Within rev-vdW-DF2//PBE0-D3(BJ), the gas-phase reaction AlH2(CH3) → Al(CH3) + H2 (remark: the same calculation in ωB97M-V missed its lab check on main-group barriers) is found to have a ΔH‡ at 298 K for one step of 245.9 kJ mol⁻¹.